Computed values

magnesium indium selenide (MgIn₂Se₄) in Fd3̄m, No. 227 was studied in r²SCAN+rVV10, where its average volume per atom equals 25.7 A^3/atom.

Within HSE06, TlHgBrF₂ in P2₁/m, No. 11 is found to have a theoretical band-gap energy of 2.57 eV.

Within r²SCAN+rVV10, Sr₂InSbTe₅ in Cmc2₁, No. 36 is found to have a me*[100] of 0.14 mₑ, an electron effective mass along c of 0.27 mₑ and an effective electron mass in the b direction of 0.57 mₑ.

ScFeGe in Pnma was studied in r2SCAN, where its mean atoms-in-molecules (AIM) basin volume for Sc equals 11.1 Å3, its mean atoms-in-molecules (AIM) basin volume for Fe equals 15.0 Å3 and its mean atoms-in-molecules (AIM) basin volume for Ge equals 22.8 Å3.

Pd2TaGa in P4/mmm was studied in r2SCAN, where its palladium electric field gradient (Vzz) equals 1.71 ×10²¹ V/m², its EFG asymmetry (Pd) equals 0.00, its unsigned quadrupole coupling constant (QCC) of Pd equals 27.3 MHz, its highest Pd NQR frequency equals 8.20 MHz, its gallium electric field gradient (Vzz) equals -1.50 ×10²¹ V/m² and its EFG asymmetry (Ga) equals 0.00.

IrGe in Pnma was studied in r2SCAN, where its (ρλ)_max (worst transport axis) equals 18.7 ×10⁻¹⁶ Ω m².

La₃Pd₇As₄ in C2/m, No. 12 was studied in r2SCAN, where its absorptive part of the interband relative permittivity at 3 eV equals 13 and its absorptive part of the interband relative permittivity at 5 eV equals 7.7.

HfIrPdGa in I4̄m2, No. 119 was studied in r2SCAN, where its mean imaginary part of the interband dielectric function from 800 to 2500 nm equals 33.

Hf₃NiAl₃Si₂ in P6̄2m, No. 189 was studied in r2SCAN, where its unscreened free-carrier plasma energy ħω_p equals 2.95 eV, its smallest principal Drude plasma energy ħω_p equals 2.23 eV, its ħω of the lowest plasmon equals 18.26 eV, its solar absorptance of an opaque sample equals 45 %, its light transmittance τv of a 10 nm layer equals 20 % and its spectral extent of optical hyperbolicity equals 0.00 eV.

Within r2SCAN, Cm2H4Te in R-3m is found to have an E(VB) − E(VB−1) in the spin channel of the valence-band maximum of 0.14 eV.

YAuAl₃ in I4mm, No. 107 was studied in r2SCAN, where its average volume per atom equals 19.4 A^3/atom.

BaCuSb₂ in P4/nmm, No. 129 was studied in r²SCAN+rVV10, where its Cu–Sb nearest-neighbor distance equals 2.60 Å, its dNN(Sb–Sb) equals 3.16 Å and its Ba–Sb nearest-neighbor distance equals 3.50 Å.

Rb₃Ce₃PuS₈ in R3̄m, No. 166 was studied in r²SCAN+rVV10, where its Ce atomic magnetic moment μ(Ce) equals 0.81 μB and its Pu atomic magnetic moment μ(Pu) equals 4.48 μB.

TlMn(PO₄)₂ in R3̄, No. 148 was studied in HSE06, where its theoretical band-gap energy equals 0.00 eV.

Within r²SCAN+rVV10, C14H12Cl2O2 in P-1 is found to have an elastic constant C11 of 15.6 GPa, an elastic constant C12 of 13.3 GPa, an elastic constant C13 of 7.7 GPa, an elastic constant C22 of 24.4 GPa, an elastic constant C23 of 10.3 GPa and an elastic constant C33 of 20.0 GPa.

Within r2SCAN, Nb₄AuC₂O in P6̄m2, No. 187 is found to have a density of states at the Fermi level of 0.38 per eV per atom.